Computed values

Compound  Case  Functional  Remark  Result
interstitial hydrogen near the interface of a pseudomorphic Si$_{0.5}$Ge$_{0.5}$ layer on Si(001)  0.0 Å into the Si from interface 1, bonded to 1 Ge + 1 Si at charge +1, bonded to 1 Si at charge -1  HISS  one site in one model; shallow levels aren't counted  most stable defect charge state with the Fermi energy at the valence-band maximum of Si$_{0.5}$Ge$_{0.5}$ 1 e; favored charge state under n-type-limit conditions, E$_F$ = E$_C$ of Si$_{0.5}$Ge$_{0.5}$ -1 e
wurtzite Al0.75Sc0.25N with Ga on 8.33% of the cation sites  (0001) film at +1% biaxial strain, one quasi-random Al32Sc12Ga4N48 cell, single domain  DFT (PBEsol)  not checked against measurements  elastic modulus C11 299 GPa; elastic modulus C12 137 GPa; elastic modulus C13 124 GPa; elastic modulus C33 207 GPa; elastic modulus C44 101 GPa